Calculated properties

Q: What does SevenNet-l3i5 (machine-learned potential) give for MnFe$_3$PdNi$_5$ in Pmm2?
A: The bulk modulus is 196 GPa.

Q: What does GGA-PBEsol give for In$_3$GaAsPSb$_2$ in Amm2?
A: The bulk modulus is 52 GPa.

Task: estimate the GGA-PBEsol result for HgSb$_2$SeSCl$_2$ in Cm.
Answer: bulk modulus 19 GPa

Task: estimate the PET-OMat-S (machine-learned potential) result for Zr$_4$Co$_3$NiSi$_4$ in Pm.
Answer: bulk modulus 157 GPa

Task: estimate the GGA-PBEsol result for La$_2$GaSi$_3$ in Fmmm.
Answer: bulk modulus 84 GPa

Task: estimate the GGA-PBEsol result for Mg$_8$Au$_3$Bi$_2$ in Cmmm.
Answer: bulk modulus 52 GPa

Q: What does GGA-PBEsol give for CdInAsS in R3m?
A: The bulk modulus is 57 GPa.

Task: estimate the EAM (force field) result for TaMo$_7$ in R$\bar{3}$m.
Answer: bulk modulus 259 GPa

Q: What does PET-OMat-S (machine-learned potential) give for Sc$_5$Co$_4$Ga in P4/mmm?
A: The bulk modulus is 104 GPa.

Task: estimate the GGA-PBEsol result for NaB$_6$C in Amm2.
Answer: bulk modulus 191 GPa

Task: estimate the PET-MAD-S 1.6 (machine-learned potential) result for FrK$_2$As in Fm$\bar{3}$m.
Answer: bulk modulus 22 GPa

Task: estimate the GGA-PBEsol result for CaCu$_2$Al in R$\bar{3}$m.
Answer: bulk modulus 61 GPa

Task: estimate the HSE result for AcLaTl$_2$Te$_4$ in P2/m.
Answer: bulk modulus 28 GPa

Q: What does PET-OMat-S (machine-learned potential) give for Zr$_3$Ni$_4$Ge$_2$Si$_2$ in Immm?
A: The bulk modulus is 154 GPa.

Q: What does PET-MAD-S 1.6 (machine-learned potential) give for Cd$_3$Hg$_4$STe$_6$ in Cm?
A: The bulk modulus is 40 GPa.

Q: What does HSE give for NaRhS$_2$ in P$\bar{3}$m1?
A: The bulk modulus is 76 GPa.

Q: What does r²SCAN give for Sr$_6$NiPt in P312?
A: The bulk modulus is 20 GPa.

Task: estimate the GGA-PBEsol result for MgSc2MnO6 in R-3.
Answer: bulk modulus 142 GPa

Q: What does PET-MAD-S 1.6+D3(BJ) (machine-learned potential) give for InSbSTe2 in Pm?
A: The bulk modulus is 33 GPa.

Q: What does PET-OMat-S (machine-learned potential) give for Ru$_2$CoNiGe$_4$ in Cm?
A: The bulk modulus is 157 GPa.

Task: estimate the GGA-PBEsol result for SrIrNiZn in R3m.
Answer: bulk modulus 83 GPa

Task: estimate the GGA-PBEsol result for TaNb$_4$Fe in C2/m.
Answer: bulk modulus 199 GPa

Task: estimate the PET-OMat-S (machine-learned potential) result for Nb4C5 in I4/m.
Answer: bulk modulus 234 GPa

Q: What does MACE-MPA-0 (machine-learned potential) give for Ni$_5$Ge in Cmmm?
A: The bulk modulus is 191 GPa.